First-principles data

surface reaction HfI4* + SiI3* → HfI3* + SiI4* on an Si-terminated (210) slab of HfSi (axes b < c < a) by RPBE//rev-vdW-DF2 (remark: this method puts whole depositions too far uphill; an adsorbate has partly split; a pose with a barely broken bond is lower) -> energy change of the surface reaction, each species adsorbed on its own 0.73 eV
the reaction CH3CHCH* → CH3CCH* + H* on Al-terminated Ni2Al3(10-11) by RPBE//rev-vdW-DF2 (remark: not checked against measurements) -> energy change of the surface reaction, each species adsorbed on its own -0.29 eV
clean AlAs(001)-c(4×4)β, reaction SiH4(g) → SiH3* + H* (dissociative adsorption) at the two atoms of one dimer (bare As and bare As), the dimer is the middle one of its block, 1.28 nm² cell by HSE06-D3(BJ)//r²SCAN+rVV10 (remark: not checked against measurements; other bonds change too) -> relative energy of the product (non-interacting reactants taken as zero) 0.48 eV
reaction Mo(NH3)Cp2* → Mo(NH2)Cp2* + H* on Mo/N-terminated β-Mo2N(001) by optB88-vdW//rev-vdW-DF2 (remark: this method puts whole depositions too far uphill; an adsorbate's ring lies on the surface, and has nearly left its metal) -> energy change of the surface reaction, each species adsorbed on its own -0.77 eV
surface reaction Al(CH3)3_ads → Al(CH3)2_ads + CH3_ads on NiAl(100), Al termination by optB88-vdW//rev-vdW-DF2 (remark: this method puts whole depositions too far uphill) -> energy change of the surface reaction, each species adsorbed on its own -0.77 eV
H2* → 2H* step on Ru(0001) precovered with hexafluoroacetylacetonate (hfac) at 1.9 per nm², 1.59 nm² cell, hfac: hexafluoroacetylacetonate by r²SCAN+rVV10//rev-vdW-DF2 (remark: not checked against measurements) -> energy change of the surface reaction, each species adsorbed on its own -0.84 eV
otherwise H-covered Ge(110), reaction SnCl3* + H* → SnCl2* + HCl(g) (elimination from an adsorbed fragment; the group's Cl leaves with the other site's H) at two bonded surface atoms (Ge-SnCl3 and Ge-H), 1.36 nm² cell by RPBE//r²SCAN+rVV10 (remark: not checked against measurements; the path's product lies well above the lowest) -> energy of reaction to the separated products 1.29 eV
*CH3OH → *CH3O + *H on CO*-precovered Rh(211), 9.4 CO* nm⁻², simulation cell of 1.07 nm² in the surface plane by rev-vdW-DF2 (remark: not checked against measurements) -> energy change of the surface reaction, each species adsorbed on its own 0.24 eV
the reaction CH3CNCH3* → CH3NCCH2* + H* on Al/Cu-terminated η2-CuAl(001) (axes b < c < a) by r²SCAN+rVV10//rev-vdW-DF2 (remark: not checked against measurements) -> energy change of the surface reaction, each species adsorbed on its own 0.21 eV
the reaction Ir(cyclo[CCH2CH2CHCHCH2CH2CH])* → Ir* + cyclo[CCH2CH2CHCHCH2CH2CH]* on Ir(211) precovered with 3.7 O per nm², 1.09 nm² cell by r²SCAN+rVV10//rev-vdW-DF2 (remark: this method puts whole depositions too far uphill) -> energy change of the surface reaction, each species adsorbed on its own 0.91 eV
ZrSiO4 in the amorphous state, reaction Si-O + H2 → Si-H + H-O of one molecule with one Si-O bond, at a representative 1.65 Å Si–O bond, with the attacked Si coordinated by 4 O, and the leaving O by 1 Si and 2 Zr at 98° and 139° to that bond by PBE0-D3(BJ) on r²SCAN+rVV10 geometries (remark: the same calculation in r2SCAN+rVV10 missed its lab check on reaction energies; a learned potential made the glass; the search is unsure in glasses with a metal; the attacked bond doesn't fully break) -> E(product) − E(empty glass) − E(free molecule) 1.80 eV
the reaction Al(N(CH3)2)3Cl* → Al(N(CH3)2)3* + Cl* on Al/Cu-terminated θ-CuAl2(101) by optB88-vdW//rev-vdW-DF2 (remark: this method puts whole depositions too far uphill; the surface itself rearranges) -> energy change of the surface reaction, each species adsorbed on its own -0.01 eV